Simulation summary

| crystal | space group | functional | effective mass of electrons [mₑ] |
|---|---|---|---|
| BaCrO$_{6}$W | C2 | r2SCAN+U | 7.20 |
| YMoB4 | Pbam | r2SCAN | 0.57 |
| F$_{6}$Na$_{2}$NiPb | C2/m | r2SCAN+U | 3.30 |
| CsCuH$_{6}$Pt | P312 | r2SCAN | 0.71 |
| IrLi$_{5}$O$_{4}$ | C2/m | r2SCAN | 4.90 |
| RbCaScCl6 | P-31c | r2SCAN+rVV10 | 44.00 |
| F$_{7}$NaTl$_{2}$ | R$\bar{3}$m | r2SCAN | 0.50 |
| As$_{2}$Fe$_{2}$K$_{2}$O$_{9}$ | Pnma | r2SCAN+U | 2.70 |
| AlNdO$_{3}$ perovskite | R$\bar{3}$c | r2SCAN | 0.87 |
| monoclinic DyAg(C2O4)(SO4)·H2O | C2/m | r2SCAN+rVV10 | 9.10 |
| GeO$_{6}$RhSb | P$\bar{3}$1c | r2SCAN | 1.20 |
| F$_{5}$OV$_{2}$ | P1 | r2SCAN+U | 30.00 |
| C$_{18}$H$_{10}$Cl$_{2}$N$_{2}$ | P2$_{1}$/c | r2SCAN+rVV10 | 4.60 |
| Ca$_{2}$GeS$_{4}$ | Fddd | r2SCAN+rVV10 | 0.63 |
| Cd$_{2}$NaO$_{4}$Y | I4/mmm | r2SCAN | 0.23 |
| Li3Cu3MnO8 | R-3m | r2SCAN | 1.40 |
| C8H12N2O6 | P21/c | r2SCAN+rVV10 | 6.80 |
| AgNa$_{2}$PaSe$_{4}$ | P2/m | r2SCAN+rVV10 | 9.20 |
| BLaN$_{2}$ | R$\bar{3}$c | r2SCAN | 0.90 |
| Ag$_{3}$HS$_{2}$ | R$\bar{3}$m | r2SCAN | 0.41 |
| Ca$_{2}$O$_{6}$Rb$_{3}$U | C2/m | r2SCAN+U | 4.90 |
| CrCsH$_{6}$Rb$_{2}$ | Fm$\bar{3}$m | r2SCAN | 0.70 |
| Br$_{2}$H$_{6}$MnN$_{2}$ | C2/m | r2SCAN+U+rVV10 | 0.37 |
| C26H34N4 | P-1 | r2SCAN+rVV10 | 2.50 |